DFT results

When trimethoxy(propyl)silane adsorbed on a-Si3N4 with an areal density of 4.3 per nm² for NH2 and 4.3 per nm² for NH (1.16 nm² surface unit cell) is calculated with transition-state theory on rev-vdW-DF2//r2SCAN+rVV10 (remark: not checked against measurements; one patch of a glass that a learned potential made; the slab has a lower form), the Arrhenius activation energy for molecular desorption (250 °C) is 0.69 eV, the lg(k_des/s⁻¹), molecular desorption, T = 150 °C is 11.3 and the lg(k_des/s⁻¹), molecular desorption, T = 250 °C is 12.9.
We ran transition-state theory on rev-vdW-DF2//r2SCAN+rVV10 on (cyclopentadienyl)tris(dimethylamido)hafnium adsorbed on a full inhibitor layer of HCOOH (bound by HCOOH + OH* → CHO2* + H2O; 4.1 per nm²), less one molecule per cell, on a-SiO2 with an OH site density of 4.1 sites/nm² (1.45 nm² surface unit cell) (remark: not checked against measurements; one patch of a glass that a learned potential made; the slab has a lower form; with estimated vibrations) and found that its Arrhenius activation energy for molecular desorption (250 °C) is 0.78 eV, its lg(k_des/s⁻¹), molecular desorption, T = 150 °C is 9.7, its lg(k_des/s⁻¹), molecular desorption, T = 250 °C is 11.6 and its lg(k_des/s⁻¹), molecular desorption, T = 350 °C is 12.8.
When MoCl5 adsorbed on bare amorphous Al2O3 (1.11 nm² cell) is calculated with transition-state theory on rev-vdW-DF2//r2SCAN+rVV10 (remark: this method missed its lab check on desorption; one patch of a glass that a learned potential made; the adsorbed molecule has a nearly broken bond), the Arrhenius activation energy for molecular desorption (250 °C) is 2.40 eV, the lg(k_des/s⁻¹), molecular desorption, T = 150 °C is -10.6, the lg(k_des/s⁻¹), molecular desorption, T = 250 °C is -5.1, the lg(k_des/s⁻¹), molecular desorption, T = 350 °C is -1.4 and the lg(k_des/s⁻¹), molecular desorption, T = 450 °C is 1.2.
We ran transition-state theory on optB88-vdW//r2SCAN+rVV10 on TiBr4 adsorbed on clean Ru(0001) (1.01 nm² surface unit cell) (remark: not checked against measurements; the adsorbed molecule has a nearly broken bond) and found that its Arrhenius activation energy for molecular desorption (250 °C) is 3.54 eV, its lg(k_des/s⁻¹), molecular desorption, T = 150 °C is -24.9, its lg(k_des/s⁻¹), molecular desorption, T = 250 °C is -16.9, its lg(k_des/s⁻¹), molecular desorption, T = 350 °C is -11.4 and its lg(k_des/s⁻¹), molecular desorption, T = 450 °C is -7.5.
We ran transition-state theory on rev-vdW-DF2//r2SCAN+rVV10 on HfCl4 adsorbed on a full inhibitor layer of thiophene (bound by thiophene → C4H4S*; 2.7 per nm²), less one molecule per cell, on clean W(110) (1.48 nm² surface unit cell) (remark: not checked against measurements; with estimated vibrations) and found that its Arrhenius activation energy for molecular desorption (250 °C) is 2.25 eV, its lg(k_des/s⁻¹), molecular desorption, T = 150 °C is -8.5, its lg(k_des/s⁻¹), molecular desorption, T = 250 °C is -3.3 and its lg(k_des/s⁻¹), molecular desorption, T = 350 °C is 0.1.